First-principles data

diantimony pentoxide (C2/c), spin-paired calculation; r2SCAN+U; shear modulus: 89.1 GPa; Young's modulus: 224 GPa
VMn2Sb3 (P63/mcm); r2SCAN; shear modulus: 34 GPa; Young's modulus: 88 GPa